Calculated properties

At the HSE06 level, the (100) face of CoPSe in Pbca, orthorhombic (PSe-terminated, with Co beneath, from the bulk band edges) shows an electron affinity of 4.29 eV.
At the r2SCAN level, the (101) face of zavaritskite (BiOF) (F-terminated, with O beneath, from the bulk band edges) shows an electron affinity of 3.23 eV.
At the HSE06 level, the (001) face of BaMg₂Bi₂ in I4/mmm, tetragonal (terminated by half a layer of Ba, with Bi beneath, from the bulk band edges) shows an electron affinity of 1.50 eV.
According to r2SCAN, the (103) face of ZrS in I4₁md, tetragonal (S-terminated, with ZrS beneath, from the bulk band edges) has an electron affinity of 3.65 eV.